DFT results

Ru(0001) slab with an ordered (2×2) overlayer of O adatoms in threefold hcp positions (¼ monolayer), surface Ru atom (bonded to O and 9 Ru, and to 2 C and Cr of the adsorbate; 0.9 Å below the adsorbate-free surface's top heavy atom; one of 3 alike) beside intact adsorbed Cr(CO)6, coverage = 0.99/nm2 by RPBE ΔSCF on r²SCAN+rVV10 geometries (remark: its lab check passed, but had no case like this; at best metastable, as a reacted form is lower) → Ru 3d5/2 core-level binding energy (CLBE, Fermi-level reference, aligned to one measured peak) 280.19 eV, ruthenium 3d5/2 core-electron binding energy shift (ΔCEBE) from the same level in the substrate 0.20 eV
bare monoclinic HfO2(001), Ru atom (bonded to 10 C) of intact adsorbed RuCp2, coverage 0.95 per nm² by r²SCAN ΔSCF on r²SCAN+rVV10 geometries (remark: its lab check passed, but had no case like this; the surface is metastable, as it has a lower form; its calibration, in a metal, may not carry over; a bond of the surface opens; less sure for a transition metal in a compound) → BE(Ru 3d5/2) relative to E_vac of the surface prior to adsorption (single-line experimental calibration) 286.35 eV